DFT results

a-InGaO (In:Ga = 2:1), In atom (bonded to 6 O; 3.44 Å from the defect) at interstitial H (charge +1; as a hydroxyl; nearest metals In at 2.4 Å, In at 2.4 Å, In at 3.0 Å, Ga at 3.1 Å and Ga at 3.1 Å) | HSE06 on r2SCAN geometries (remark: such values missed their lab check, which had only other elements; a learned potential made the glass) | ¹¹⁵In nuclear quadrupole coupling constant (C_Q): 154 MHz
amorphous phase of In-Ga-Zn-O with 5:1:6 cation stoichiometry, In atom (bonded to 4 O and 1 H; to 5 O without the defect; 1.88 Å from the defect) at an O vacancy holding one H (charge -1; as H on metal; the missing O was bonded to 2 In and 1 Ga; nearest metals Ga at 1.6 Å, In at 1.7 Å, In at 2.4 Å, Zn at 3.3 Å and Zn at 3.7 Å) | r2SCAN (remark: such values missed their lab check, which had only other elements; a learned potential made the glass; it may ionize in a larger cell; metals trap two of the electrons, and in HSE06 such forms are almost never as stable as charge +1) | ¹¹⁵In nuclear quadrupole coupling constant (C_Q): 251 MHz | asymmetry parameter η of the electric field gradient tensor: 0.41